r2SCAN0 gives rhombohedral Rb2LiAlF6 (R-3m) a magnetic moment per atom of 0.0 μB/atom.
r2SCAN+U predicts that Sr2GaO2(BO3) (C2) has a heat of formation of -2.8 eV/atom.
r²SCAN gives monoclinic LiCr4MoS8 (P2/m) a largest local moment of 2.64 μB, a magnetisation μ0M of 0.00 T and an energy of the lowest non-ferromagnetic order relative to the ferromagnetic state of -45 meV per magnetic atom.
r2SCAN+D4 gives monoclinic AuTeBr (P2_1/c) a magnetic moment per atom of 0.0 μB/atom.
r²SCAN gives V4CN3 (P63/mmc) a heat of formation of -1.1 eV/atom.
HSE predicts that Bi2SeS2 (R-3m) has a calculated smallest direct band-gap energy Eg,dir of 1.35 eV.
r²SCAN gives tetragonal Nb2Rh6B (I4/mmm) a magnetic moment per atom of 0.0 μB/atom.
HSEsol gives trigonal SrAg2SnSe4 (P3_121) a volume per atom of 28 Å³/atom.
r2SCAN+U gives RbCr2F6 (I-4m2) a volume per atom of 15 Å³/atom.
HSE predicts that monoclinic ZnAl2Se2S2 (C2) has a magnetic moment per atom of 0.0 μB/atom.
r²SCAN predicts that monoclinic CdTiGeO5 (C2/c) has a crystallographic density Dx of 5.44 g/cm³, an energy above the convex hull of competing phases of 14 meV per atom and a cohesive energy of the solid of 5.24 eV/atom.
r²SCAN predicts that TlYO3 (R-3) has a crystallographic density Dx of 7.83 g/cm³, an energy above the convex hull of competing phases of 52 meV per atom and a cohesive energy of the solid of 5.22 eV/atom.